Simulation summary

With HSE06@PBE, we obtain for the (100) facet of LiNaC2 (space group Imm2, #44) (6.1 Å film) a computed smallest direct gap of 4.495 eV.

With DFT-PBEsol, we obtain for CsCl-type cobalt monosilicide a density of states within about 0.2 eV of the Fermi level of 0.880 states/eV per atom, a mean Fermi velocity of 2.439 10⁵ m/s, a spin polarisation near the Fermi level of -54.90 % and a largest spin moment on one atom of 0.506 μB.

With DFT-PBEsol, we obtain for GaInAl3As5 (space group Pm, #6) a volume of 23.8 Å³/atom.

Calculations on the V_Zr⁰ defect in NbZrO4 (space group P-4m2, #115) (24-atom cell, from the pure elements) with DFT-PBE yield a defect formation energy of 4.10 eV.